Calculated properties

With GGA-PBEsol, we obtain for hexagonal InGaS3 (P6_1) (-1.5% uniaxial strain along [0001]) an atomic volume of 23 Å³ per atom.
With GGA-PBEsol, we obtain for AgSbO (Pnma) an atomic volume of 20 Å³ per atom.
With SevenNet-l3i5 (machine-learned potential), we obtain for tetragonal TiMoIrO9 (P4mm) an atomic volume of 14 Å³ per atom.
With r²SCAN, we obtain for orthorhombic Ag3PtCu2Al10 (Amm2) an atomic volume of 15 Å³ per atom.